HSE06@PBE gives a neutral O vacancy (next to 1 Si) in GeHf2O8Si (space group C2, no. 5) (24-atom supercell) a calculated maximum gap around the Fermi energy of 3.677 eV and a calculated energy gap between occupied and unoccupied states of 3.677 eV.
DFT-PBEsol gives Al3FeLa3Si2 (space group P-62m, no. 189) a cell volume per atom of 20.8 A^3/atom.
PET-OMAD-S (machine-learned potential) gives Sr2Ag6In (space group P-3m1) a Hill shear modulus of 14.50 GPa, a VRH-averaged elastic modulus E of 40.18 GPa, a C11 of 73.34 GPa, a C12 of 42.28 GPa, a C13 of 55.43 GPa and a C33 of 82.69 GPa.
DFT (LDA) predicts that a neutral Sb self-interstitial in Ge2SbSe3 (space group P-1, no. 2) (36-atom supercell) has a density of states N(E) averaged over approximately EF ± 0.4 eV of 0.199 states/eV per atom.
hybrid DFT (HSE06) gives a neutral Au vacancy in Au2NiZn (space group P4/mmm, no. 123) (32-atom supercell) a density of states N(E) averaged over approximately EF ± 0.4 eV of 0.266 states/eV per atom.
hybrid DFT (HSE06) predicts that a Sb-on-Ta substitution (4-fold site) in Si3Ta5 (space group Fmmm, no. 69) (1 out of 20) has a density of states N(E) averaged over approximately EF ± 0.4 eV of 0.315 states/eV per atom.
vdW-DF-cx predicts that Ta2Rh3 (space group Fdd2) has a calculated E_gap of 0.00 eV.
hybrid DFT (HSE06) gives Ag3AlGa2Se6 (space group I-4, no. 82) a calculated maximum gap around the Fermi energy of 1.672 eV and a calculated energy gap between occupied and unoccupied states of 1.672 eV.
DFT (r2SCAN) gives Co4CuNi3P4 (space group I-42m, no. 121) a cell volume per atom of 10.8 A^3/atom.
DFT-PBEsol predicts that GaO3V (110) (space group Cmcm, no. 63) (9.0 Å thick) (remark: not the ground state) has a WF of 4.62 eV.
MACE-MPA-0 (machine-learned potential) predicts that a Re-on-Al substitution in NiAs-type AlAs (1 out of 36) has a ΔE_sub of 1.37 eV.
DFT (LDA) gives a neutral Ge vacancy (next to 5 Ge, 4 Ti and 1 V) in Ge6Ti2V (space group C222, no. 21) (36-site supercell, all Δμ = 0 relative to the elemental phases) (remark: doubtful: it includes the strain energy of another functional's geometry) a formation energy of 2.20 eV.
hybrid DFT (HSE06) gives CuGaHf4 (space group P4/mcc, no. 124) a calculated E_gap of 0.00 eV.
DFT-PBEsol predicts that a neutral interstitial Li atom in Cd4HgS6Zn (space group P3m1, no. 156) (36-site supercell, all Δμ = 0 relative to the elemental phases) has a formation energy of -0.54 eV.
vdW-DF3-opt2 gives Co2GeNSr (100) (space group Cmcm, no. 63) (5.8 Å thick) (remark: doubtful: it includes the strain energy of another functional's geometry) a γ_surf of 1.66 J/m^2.
DFT-PBEsol gives AgBa2Ir3Sn4 (space group C222, no. 21) a density of states N(E) averaged over approximately EF ± 0.4 eV of 0.683 states/eV per atom.
DFT-PBEsol predicts that an Al-on-Ni substitution (next to 8 Cu and 4 Ni) in Cu6Ni5Rh (space group P2/m, no. 10) (1 out of 10) has a density of states N(E) averaged over approximately EF ± 0.4 eV of 1.274 states/eV per atom, a M_tot per cell of 0.000 μ_B and a maximum spin magnetic moment on a single atom of 0.000 μ_B.
hybrid DFT (HSE06) predicts that the (001) surface of Cs2PuO2Cl4 (space group C2/m) (11.8 Å film) has a calculated E_gap of 2.90 eV.
rSCAN gives a two-dimensional crystal of AlB3N2P2 (space group Cm, no. 8) (N = 2 layers) (remark: doubtful) a CBM depth below vacuum of 3.76 eV.
DFT (r2SCAN) predicts that a S-on-Se substitution in GaIn2SeTe2 (space group C2, no. 5) (1 out of 5) has a ΔE_sub of 0.07 eV.
DFT (r2SCAN) gives Ga5HfMg2 (space group P-1, no. 2) (remark: doubtful) a density of states N(E) averaged over approximately EF ± 0.4 eV of 0.333 states/eV per atom.
hybrid DFT (HSE06) gives a thin (101)-oriented layer of Ag6Al (approx. thickness: 9 Å, orientation: {771} (parent cubic basis)) (remark: doubtful) a density of states N(E) averaged over approximately EF ± 0.2 eV of 0.260 states/eV per atom.
DFT (LDA) gives the (010) surface of MgHgSe2 (space group Cm) (10.7 Å film) a CBM depth below vacuum of 4.73 eV.
r2SCAN+rVV10 gives a neutral Ti vacancy (site 1 of 2) in C5FTi6 (space group C2/m, no. 12) (36-atom supercell) a density of states N(E) averaged over approximately EF ± 0.4 eV of 0.251 states/eV per atom.